First-principles data

## SnSiO<sub>4</sub> (P2<sub>1</sub>, monoclinic), point defect P<sub>O</sub> (site 1 of 4), 1/16 substitution
BLYP results
remark: doubtful: it includes the strain energy of another functional's geometry
energy of substitution: 4.3 eV

## β-Si<sub>3</sub>N<sub>4</sub>, point defect Ga<sub>Si</sub>, 1/12 substitution
MACE-MPA-0 (machine-learned potential) results
energy of substitution: 3.1 eV

## Ga<sub>2</sub>AlN<sub>3</sub> (R3, rhombohedral), point defect Ge<sub>Ga</sub> (site 2 of 2), 1/16 substitution
LDA results
remark: doubtful: it includes the strain energy of another functional's geometry
energy of substitution: 2.9 eV

## SnGe3Si2N8 (R3m), Al substituting for Si (6-fold site), 1 in 4
PBEsol results
energy of substitution: 1.0 eV

## Ti<sub>3</sub>C<sub>2</sub>F (P-4m2, tetragonal), point defect P<sub>C</sub>, 1/8 substitution
PBE results
remark: doubtful: it includes the strain energy of another functional's geometry
energy of substitution: -0.4 eV

## Mg<sub>4</sub>ZnO<sub>5</sub> (R-3m, rhombohedral), point defect Li<sub>Mg</sub> (site 2 of 2), 1/16 substitution
PBE results
energy of substitution: 3.0 eV

## InGa<sub>2</sub>AlAs<sub>4</sub> (R3m, rhombohedral), point defect Zn<sub>Ga</sub> (site 1 of 4), 1/12 substitution
PET-OMat-S+D3(BJ) (machine-learned potential) results
energy of substitution: 0.6 eV

## Pd<sub>5</sub>GaAs (P4/mmm, tetragonal), point defect Cd<sub>Ga</sub>, 1/4 substitution
PBE results
remark: doubtful: it includes the strain energy of another functional's geometry
energy of substitution: 0.7 eV